Simulation summary

Q: What does r²SCAN give for InGaAl2Sb3As in Cm?
A: The lowest zone-center optical phonon frequency (negative if imaginary) is 62.47 cm^-1.

Q: What does BLYP+D3(BJ)+SOC give for RbCdIrH$_6$ in No. 216?
A: The harmonic mean of the directional hole effective masses is 5.993 m_e.

Q: What does r²SCAN give for ordered Ba$_{0.25}$Sr$_{0.25}$Ca$_{0.5}$I$_2$ in No. 71?
A: The m$_e$* is 0.60 m_e.

Task: estimate the r2SCAN+rVV10 result for VN$_2$S$_6$ in No. 146 (biaxial ε$_∥$ = +1.5%, (0001) plane).
Answer: D(E) averaged from about 0.2 eV below to about 0.2 eV above E$_F$ 0.375 states/eV per atom

Q: What does r²SCAN give for Al$_3$NPAs in No. 44 (under 2.5 GPa)?
A: The computed smallest direct gap is 0.910 eV.

Task: estimate the HSE result for InAl3N2As2 in P3m1.
Answer: D(E) averaged from about 0.2 eV below to about 0.2 eV above E$_F$ 0.037 states/eV per atom, G$_{VRH}$ 44.62 GPa, modulus of elasticity (Hill average) 117.1 GPa, elastic constant C$_{11}$ 155.9 GPa, elastic constant C$_{12}$ 79.55 GPa and elastic constant C$_{13}$ 64.39 GPa

Task: estimate the rVV10 result for YPSe$_4$ in No. 2.
Answer: lowest zone-center optical phonon frequency (negative if imaginary) 50.50 cm^-1

Task: estimate the HSE03+SOC result for LuNi$_2$Si$_2$ in No. 139 (+2% strain along the [100] axis, no transverse cell relaxation).
Answer: computed E$_g$ 0.00 eV

Q: What does GGA-PBEsol give for Li$_2$RaGeSe$_4$ in No. 121 (biaxial ε$_∥$ = +0.8%, (001) plane)?
A: The ΔE vs. the undeformed cell is 0.694 meV per atom and the average in-plane stress (σ$_{xx}$ + σ$_{yy}$)/2 (tensile > 0) is 0.530 GPa.

Q: What does DFT-LDA give for GaAl6N4As3 in R3m?
A: The D(E) averaged from about 0.4 eV below to about 0.4 eV above E$_F$ is 0.183 states/eV per atom.

Q: What does GGA-PBEsol give for BaRhCoSb$_2$ in No. 119 (remark: without LO-TO splitting)?
A: The top zone-centre optical mode is 225 cm^-1.

Q: What does GFN1-xTB (tight binding) give for ordered AlP$_{0.25}$As$_{0.5}$Sb$_{0.25}$ in No. 25 (remark: without LO-TO splitting)?
A: The top zone-centre optical mode is 413 cm^-1.